First-principles data

HfS2Se2Sn [P3m1, #156] by GW (G₀W₀@LDA) -> calculated smallest direct gap 1.185 eV
GaO8P2Sc [P-4, #81], under biaxial strain of +2% in the (001) plane, other dimensions fixed by HSEsol -> calculated smallest direct gap 6.742 eV